## LaPt5 intermetallic [P6/mmm, hexagonal]
PBE results
heat of formation: -0.72 eV per atom

## SnZn2SeTe2 [P-3m1, trigonal]
PBEsol results
heat of formation: -0.25 eV per atom

## AgCr5O8 (silver chromium oxide) [Pmna, orthorhombic]
PBE+U results
heat of formation: -1.90 eV per atom

## NaY3S3TeSe [P-6]
SevenNet-0 (machine-learned potential) results
heat of formation: -1.38 eV per atom

## Cd2V2O7 (cadmium vanadium oxide) [Fd-3m, cubic]
PBEsol results
heat of formation: -1.93 eV per atom

## corundum-type In2O3 [R-3c]
r²SCAN+rVV10 results
remark: doubtful: it includes the strain energy of another functional's geometry
heat of formation: -1.91 eV per atom
measured: formation enthalpy -925.92 kJ/mol, or -1.9193 eV/atom (α, 298 K)

## AlGaB2N4 [P-42m, tetragonal]
SCAN results
remark: doubtful: it includes the strain energy of another functional's geometry
heat of formation: -0.85 eV per atom

## TiNbAlC [P-6m2]
r2SCAN results
heat of formation: -0.76 eV per atom

## Al4P2AsSb [Cm]
WC results
remark: doubtful: it includes the strain energy of another functional's geometry
heat of formation: -0.41 eV per atom

## BaTiS3 (barium titanium sulfide) [P4mm, tetragonal]
PBEsol results
heat of formation: -1.69 eV per atom

## CdZn5S6 (cadmium zinc sulfide) [P3m1, trigonal]
revPBE results
heat of formation: -0.71 eV per atom

## SrMgO2 (strontium magnesium oxide) [P4/mmm, tetragonal]
PBEsol results
heat of formation: -2.43 eV per atom